Computed values

When an isolated neutral H–Br atom pair (lowest electronic state found, interaction energy divided by the bare nuclear Coulomb repulsion) is calculated with scalar-relativistic r2SCAN (remark: not checked against measurements), the V(r)/[Z₁Z₂e²/(4πε₀r)] at a separation of 1.2 Å is -0.00744.
We ran LDA on wurtzite Al0.83Sc0.17N with In on 12.5% of the cation sites (stress-free, one quasi-random Al34Sc8In6N48 cell) and found that its ε_11^S (static, ⊥ c) is 9.40 and its static dielectric constant along c at fixed strain is 11.64.
We ran transition-state theory on rev-vdW-DF2//r2SCAN+rVV10 on bis(ethylbenzene)molybdenum adsorbed on a full inhibitor layer of acetylacetone (enol) (bound by Hacac + NH2* → C5H7O2* + NH3; 3.4 per nm²), less one molecule per cell, on a-Si₃N₄ with 4.3 NH₂/nm² and 4.3 NH/nm² (in-plane cell area 1.16 nm², pressure of the gas 10 Pa) (remark: not checked against measurements; crowded by its periodic images; one patch of a glass that a learned potential made; the slab has a lower form; with estimated vibrations) and found that its log10 of the equilibrium fractional coverage by the intact molecule at 250 °C, ignoring reactions is -7.1.
We ran scalar-relativistic MP2 on an isolated neutral B–As atom pair (zero of energy at infinitely separated atoms, lowest electronic state obtained) (remark: not checked against measurements) and found that its pair potential V(r) at r = 0.1 Å is 11470.2 eV, its pair potential V(r) at r = 0.125 Å is 7942.2 eV, its pair potential V(r) at r = 0.15 Å is 5734.3 eV, its pair potential V(r) at r = 0.2 Å is 3257.3 eV, its pair potential V(r) at r = 0.25 Å is 2032.5 eV and its pair potential V(r) at r = 0.3 Å is 1369.6 eV.